FeSiB(131) surface (Cmcm, No. 63); DFT-r2SCAN; adsorption energy of the undissociated NH<sub>3</sub> molecule with the r²SCAN meta-GGA: -0.80 eV
Sc<sub>4</sub>SeS<sub>2</sub>(10-17) surface (R-3m, No. 166); DFT-r2SCAN; adsorption energy of the undissociated NH<sub>3</sub> molecule with the r²SCAN meta-GGA: -1.00 eV
PrNi<sub>2</sub>Ga<sub>3</sub> intermetallic (Cmcm, No. 63), (100) facet; DFT-r2SCAN; adsorption energy of the undissociated NH<sub>3</sub> molecule with the r²SCAN meta-GGA: -0.85 eV
Cu2TiTe3 (C2/m), (100) surface; DFT-r2SCAN; adsorption energy of the undissociated NH<sub>3</sub> molecule with the r²SCAN meta-GGA: -0.75 eV
Heusler InZrNi<sub>2</sub>(110) surface; DFT-r2SCAN; adsorption energy of the undissociated NH<sub>3</sub> molecule with the r²SCAN meta-GGA: -1.24 eV
Ba3In3Al2 (Cmcm), (010) surface; DFT-r2SCAN; adsorption energy of the undissociated NH<sub>3</sub> molecule with the r²SCAN meta-GGA: -0.58 eV
Hf<sub>2</sub>CBi(11-20) surface (P6<sub>3</sub>/mmc, No. 194); DFT-r2SCAN; adsorption energy of the undissociated NH<sub>3</sub> molecule with the r²SCAN meta-GGA: -1.33 eV
Lu<sub>2</sub>Cu<sub>2</sub>Ga<sub>3</sub> intermetallic (Cmmm, No. 65), (010) facet; DFT-r2SCAN; adsorption energy of the undissociated NH<sub>3</sub> molecule with the r²SCAN meta-GGA: -1.07 eV
scandium monotelluride(10-10) surface (P6<sub>3</sub>/mmc, No. 194); DFT-r2SCAN; adsorption energy of the undissociated NH<sub>3</sub> molecule with the r²SCAN meta-GGA: -1.13 eV
ordered Hf<sub>0.5</sub>Zr<sub>0.5</sub>AgGa(10-12) surface (P-6m2, No. 187); DFT-r2SCAN; adsorption energy of the undissociated NH<sub>3</sub> molecule with the r²SCAN meta-GGA: -1.39 eV
ZrZn2Sn (P4/mmm), (111) surface; DFT-r2SCAN; adsorption energy of the undissociated NH<sub>3</sub> molecule with the r²SCAN meta-GGA: -1.00 eV
Co$_2$NaSi$_3$(100) slab (Cmcm); DFT-r2SCAN; adsorption energy of the undissociated NH<sub>3</sub> molecule with the r²SCAN meta-GGA: -0.92 eV
Tb4HgS2 (Cmcm), (130) surface; DFT-r2SCAN; adsorption energy of the undissociated NH<sub>3</sub> molecule with the r²SCAN meta-GGA: -1.03 eV
dysprosium manganese silicide (DyMn<sub>2</sub>Si<sub>2</sub>) (I4/mmm, No. 139), (001) facet; DFT-r2SCAN; adsorption energy of the undissociated NH<sub>3</sub> molecule with the r²SCAN meta-GGA: -0.89 eV
Fe<sub>4</sub>CoGa<sub>2</sub> intermetallic (R-3m, No. 166), (11-20) facet; DFT-r2SCAN; adsorption energy of the undissociated NH<sub>3</sub> molecule with the r²SCAN meta-GGA: -0.77 eV
Ta<sub>3</sub>SiC(130) surface (Cmcm, No. 63); DFT-r2SCAN; adsorption energy of the undissociated NH<sub>3</sub> molecule with the r²SCAN meta-GGA: -1.16 eV
BaIn<sub>4</sub> intermetallic (I4/mmm, No. 139), (100) facet; DFT-r2SCAN; adsorption energy of the undissociated NH<sub>3</sub> molecule with the r²SCAN meta-GGA: -0.70 eV
titanium niobium carbide (TiNb<sub>4</sub>C<sub>4</sub>) (C2/m, No. 12), (31-2) facet; DFT-r2SCAN; adsorption energy of the undissociated NH<sub>3</sub> molecule with the r²SCAN meta-GGA: -0.96 eV
lanthanum indium oxide (LaInO) (P4/nmm, No. 129), (102) facet; DFT-r2SCAN; adsorption energy of the undissociated NH<sub>3</sub> molecule with the r²SCAN meta-GGA: -0.84 eV
AgAsS(101) surface (Pnma, No. 62); DFT-r2SCAN; adsorption energy of the undissociated NH<sub>3</sub> molecule with the r²SCAN meta-GGA: -0.94 eV
Hf<sub>2</sub>Cu<sub>2</sub>Ga<sub>3</sub> intermetallic (Cmmm, No. 65), (010) facet; DFT-r2SCAN; adsorption energy of the undissociated NH<sub>3</sub> molecule with the r²SCAN meta-GGA: -1.40 eV
ThHg<sub>3</sub> intermetallic (P6<sub>3</sub>/mmc, No. 194), (0001) facet; DFT-r2SCAN; adsorption energy of the undissociated NH<sub>3</sub> molecule with the r²SCAN meta-GGA: -1.16 eV
lanthanum tin oxide (LaSnO) (P4/nmm, No. 129), (001) facet; DFT-r2SCAN; adsorption energy of the undissociated NH<sub>3</sub> molecule with the r²SCAN meta-GGA: -0.78 eV
inverse perovskite Nd$_3$InN, (100) surface; DFT-r2SCAN; adsorption energy of the undissociated NH<sub>3</sub> molecule with the r²SCAN meta-GGA: -0.75 eV